Computed values

We ran PBEsol on interstitial K in diamond-cubic germanium (in the lowest form on its migration path) (remark: the same calculation in r2SCAN missed its lab check) and found that its relaxation volume (charge +1, Fermi level at the valence band top) is 31.0 Å³ and its relaxation volume (charge +1, Fermi level at the conduction band bottom) is 38.1 Å³.
When As at the Zn position in B4 zinc monoxide (in its lowest form at each charge) is calculated with DD-r²SCAN (remark: not checked against measurements), the relaxation volume (charge +1, Fermi level at the valence band top) is 7.1 Å³, the relaxation volume (charge +1, Fermi level at the conduction band bottom) is 9.5 Å³, the slope of the formation energy with tensile biaxial strain in the (001) plane (charge +1, Fermi level at the valence band top) is 2 meV/% and the slope of the formation energy with tensile strain under uniaxial stress along [100] (charge +1, Fermi level at the valence band top) is 1 meV/%.
When Ru at the Co position in CoSi (cobalt monosilicide) in P213, no. 198 is calculated with r²SCAN, the relaxation volume (216-site supercell) is 6.0 Å³, the distance from the defect atom to the nearest Si atom is 2.34 Å and the Bader charge of the Ru defect atom is -1.22 e.
We ran r²SCAN on interstitial P in CuAu-I ordered InGaAs2 in P-4m2 (an ordered alloy, in the lowest form on its migration path) (remark: a rival form or path lies close; not checked against measurements) and found that its relaxation volume (charge +1, Fermi level at the valence band top) is 27.6 Å³ and its relaxation volume (charge +1, Fermi level at the conduction band bottom) is 43.0 Å³.